First-principles data

With r2SCAN, we obtain for As diffusing interstitially in zircon-type hafnium orthosilicate (path: the lowest for long-range travel, charge +3) (remark: a rival form or path lies close; not checked against measurements) a lowest eigenvalue of the saddle-point elastic dipole tensor relative to the orientation-averaged ground state (positive for lattice expansion) of -9.2 eV, an intermediate principal value of the saddle-point elastic dipole tensor relative to the orientation-averaged ground state (positive = expansive) of -1.2 eV and a largest principal value of the saddle-point elastic dipole tensor relative to the orientationally averaged ground-state dipole tensor (positive for lattice expansion) of 6.7 eV.
With PBEsol, we obtain for He diffusing interstitially in zircon (ZrSiO4) (path: the lowest for long-range travel along one line, charge 0) (remark: not checked against measurements) a lowest eigenvalue of the saddle-point elastic dipole tensor relative to the orientation-averaged ground state (positive for lattice expansion) of -0.9 eV, an intermediate principal value of the saddle-point elastic dipole tensor relative to the orientation-averaged ground state (positive = expansive) of -0.2 eV and a largest principal value of the saddle-point elastic dipole tensor relative to the orientationally averaged ground-state dipole tensor (positive for lattice expansion) of 2.0 eV.
With r2SCAN, we obtain for Pt diffusing interstitially in alpha-aluminium oxide (space group R-3c, #167) (path: the lowest for long-range travel, charge 0) (remark: depends on the cell's size; a rival form or path lies close; not checked against measurements) a lowest eigenvalue of the saddle-point elastic dipole tensor relative to the orientation-averaged ground state (positive for lattice expansion) of -5.5 eV, an intermediate principal value of the saddle-point elastic dipole tensor relative to the orientation-averaged ground state (positive = expansive) of -2.7 eV and a largest principal value of the saddle-point elastic dipole tensor relative to the orientationally averaged ground-state dipole tensor (positive for lattice expansion) of 5.1 eV.
Calculations on Pd diffusing interstitially in alpha-quartz germanium oxide (path: the lowest for long-range travel along one line, charge 0) with HSE06 (remark: a rival form or path lies close; not checked against measurements) yield a lowest eigenvalue of the saddle-point elastic dipole tensor relative to the orientation-averaged ground state (positive for lattice expansion) of -4.4 eV, an intermediate principal value of the saddle-point elastic dipole tensor relative to the orientation-averaged ground state (positive = expansive) of 2.2 eV and a largest principal value of the saddle-point elastic dipole tensor relative to the orientationally averaged ground-state dipole tensor (positive for lattice expansion) of 2.5 eV.